{"compound": "NiAs-type RhBi", "space_group": "P63/mmc", "system": "at: M", "method": "r2SCAN, harmonic", "r2SCAN wavenumber of the lowest Γ-point optical phonon (negative when imaginary) [cm^-1]": 98, "highest optical phonon frequency at the Gamma point calculated with r2SCAN without LO/TO splitting [cm^-1]": 198, "lowest cell-doubling phonon frequency (r2SCAN, negative if imaginary) [cm^-1]": -19, "largest-magnitude imaginary frequency in the r2SCAN phonon spectrum (shown as negative, 0 if none) [cm^-1]": -19, "highest lattice vibrational frequency from the r2SCAN meta-GGA [cm^-1]": 201, "r2SCAN minimum phonon frequency at M (imaginary modes shown as negative) [cm^-1]": -19}